Computed values

Within r2SCAN+rVV10, a neutral interstitial H atom ($\mathrm{H_{i}}$) in ZnBi$_{2}$MnO$_{6}$ [R3, #146] (30-site supercell, all Δμ = 0 relative to the elemental phases) (remark: doubtful: it includes the strain energy of another functional's geometry) is found to have a formation energy of 0.25 eV.

Within DFT-PBEsol, a Ti dopant on a Cr site (TiCr) in CrFe$_{2}$Al [P4/mmm, #123] (substitution level 1/8) is found to have a density of states within about 0.4 eV of the Fermi level of 0.998 states/eV per atom, a spin polarisation near the Fermi level of 1.24 %, a net spin moment of the cell of 0.488 μB and a largest spin moment on one atom of 0.348 μB.